GGA-PBEsol run on Fe11Si (space group Cmmm), (010) surface, 17.7 Å film finished: work function = 5.2 eV
r²SCAN run on Cs3 Fr1 H4 O4 (space group P1) (remark: doubtful) finished: hole mass (harmonic mean over directions) = 2.471 m_e